Calculations on WTiO4 [Cmmm, no. 65] with r2SCAN yield a volume of 11 A^3/atom.
With PET-OMat-S (machine-learned potential), we obtain for TiTa2NbO8 [Cmm2, no. 35] a lowest Γ-point phonon frequency excluding acoustic modes (imaginary reported as negative) of 77.66 cm-1.